Computed values

r2SCAN+rVV10 run on C12H12O2 (space group P2_1/c) finished: K/G = 2.27, longitudinal speed of sound = 3.78 km s⁻¹, shear wave velocity = 1.99 km s⁻¹, average sound speed v_avg = 2.23 km s⁻¹, Debye temperature (ΘD) = 326 K, amorphous limit of the lattice thermal conductivity = 1.0 W/mK
r2SCAN run on AlHf3N2 (space group P63/mmc) (remark: metallic, and in good metals electrons carry most of the heat) finished: K/G = 1.38, longitudinal speed of sound = 5.75 km s⁻¹, shear wave velocity = 3.49 km s⁻¹, average sound speed v_avg = 3.86 km s⁻¹, Debye temperature (ΘD) = 474 K, amorphous limit of the lattice thermal conductivity = 1.2 W/mK